First-principles data

compound	space group	case	theory	remark	result
β-Si$_3$N$_4$(10-10) covered with NH$_2$ (4.5 nm⁻²) and NH (4.5 nm⁻²)	-	recoil ejection of H from the surface, outward normal impulse on an outermost hydrogen atom bound to 1 surface nitrogen atom, 1.32 nm² simulation cell at 0 K	RPBE on r²SCAN geometries	not checked against measurements	E$_{removal}$ (neutral H to infinite separation, unrelaxed) 4.66 eV
bare Ru(0001)	-	HfCl4 adsorbed on a full inhibitor layer of pentanenitrile (bound by BuCN → C5H8N* + ½ H2; 2.5 per nm²), 1.57 nm² cell	optB88-vdW//r²SCAN+rVV10	not checked against measurements; the inhibitors move aside, over an unknown barrier	molecular adsorption energy (negative if bound) -2.16 eV
amorphous In-Ga-Zn oxide (In:Ga:Zn = 4:1:1)	-	In atom (bonded to 5 O at 2.08 to 2.19 Å), defect-free, quenched sample 4	r²SCAN with semicore states	such values missed their lab check, which had only other elements; a learned potential made the glass	¹¹⁵In NQCC (C_Q) 136 MHz
monoclinic HfO$_2$	#14	N$_{\mathrm{O}}$, O site, CN = 3 (Hf), d$_{avg}$ = 2.08 Å, M = 1 μB (q = +2), 0 μB (q = +1), metastable at q = +2	HISS	one charge is never the lowest (negative U); such values missed their lab check	emission linewidth at 0 K for electron capture by the +2 charge state 0.60 eV
otherwise H-terminated 4H-SiC(000-1) with bilayer steps	-	reaction PH3(g) → PH2* + H* (dissociative adsorption) at two neighbouring atoms of a step's edge (bare Si and bare Si), 2.62 nm² slab cell	ωB97M-V//r²SCAN+rVV10	r2SCAN+rVV10 missed its lab check on barriers; a barrierless path may exist; a spin crossing wasn't calculated	activation energy from the adsorbed state 0.03 eV; reverse barrier 2.94 eV
alpha-CaF$_2$	-	Zn$_{\mathrm{Ca}}$	DFT-r2SCAN	-	shortest Zn–F bond length, q = 0 2.06 Å; distance of the Zn atom from the lattice site, charge 0 0.00 Å; shortest Zn–F bond length, q = -2 2.72 Å; distance of the Zn atom from the lattice site, charge -2 0.01 Å
bond scission of adsorbed CHCHCHCHCHCH that gives CHCHCHCHCHC* and H* on cobalt (0001)	-	-	r²SCAN+rVV10//rev-vdW-DF2	not checked against measurements; its magnetic state may differ from rev-vdW-DF2's	ΔE$_{rxn}$ (species adsorbed separately) 0.09 eV
5-layer stack of BN in Ab Ba Ac Ba Ab stacking	-	sites labeled bottom to top, uppercase for anions and lowercase for cations	rev-vdW-DF2 with spin-orbit coupling	not checked against measurements	CB edge position (M point) vs. top vacuum level -1.760 eV; projected weight of the lowest-energy conduction band state on layer 1 from the bottom 6 %; projected weight of the lowest-energy conduction band state on layer 2 from the bottom 20 %; projected weight of the lowest-energy conduction band state on layer 3 from the bottom 47 %; projected weight of the lowest-energy conduction band state on layer 4 from the bottom 20 %; projected weight of the lowest-energy conduction band state on layer 5 from the bottom 6 %
Pt	Fm-3m	kink in the A step (close-packed, with a square microfacet) on the (111) surface, unreconstructed, from the vicinal (15 13 23) surface with kinks 12.5 Å apart and terraces 9.1 Å wide, mean over the Pt atoms with 10 neighbours within 3.32 Å	DFT-PBEsol	-	outward relaxation perpendicular to the vicinal surface relative to the bulk-terminated position 0.18 Å; average relative bond-length change Δd/d$_{bulk}$ 0.8 %; occupied d-band center relative to the Fermi level -2.83 eV
amorphous SiO$_2$ surface with an OH density of 4.1 nm⁻²	-	inhibitor layer of butyl(dimethylamino)dimethylsilane (bound by SiMe2(nBu)(NMe2) + H* → SiC6H15* + C2H7N), 0.7 molecules per nm² in a 1.45 nm² surface cell	r²SCAN+rVV10	one patch of a glass that a learned potential made; the slab has a lower form	fraction of the surface shadowed by the molecules' van der Waals spheres 0.31; largest opening diameter 8.2 Å; mean height of the topmost atoms of the molecules above the surface 3.3 Å
aqueous-phase silicon–nitrogen bond scission by two HF in silicon nitride modeled as the Si(NH$_2$)$_3$-NH$_2$ cluster	-	reactants plus 3 explicit H2O, preformed etchant complex conc. 1 M, associative mechanism	r²SCAN-D4/SMD//B3LYP-D4	this method missed its lab check	reactant-complex free energy at 25 °C, referenced to the free reactants -21.7 kJ/mol; ΔG$_{TS1}$ relative to the sum of the isolated reactants (Si–F bond making, T = 25 °C) -5.7 kJ/mol; free-energy difference at 25 °C (first intermediate, an adduct, minus separated reactants) -58.7 kJ/mol; relative Gibbs energy of TS2 (2 H transfers, 25 °C, separated reactants = 0) -60.4 kJ/mol; ΔG of the second intermediate vs. separated reactants (adduct, 25 °C) -94.9 kJ/mol; ΔG(TS3, Si–N cleavage) vs. separated reactants at 25 °C -52.1 kJ/mol
AlN	#186	wurtzite, (11-22)[-1-123] shear, all other stress components relaxed	DFT-r2SCAN	-	strain along the plane normal under 21% shear 3.6 %; strain along the plane normal under 24.5% shear 4.3 %; strain along the plane normal under 26.2% shear 4.7 %; strain along the plane normal under 28% shear 4.9 %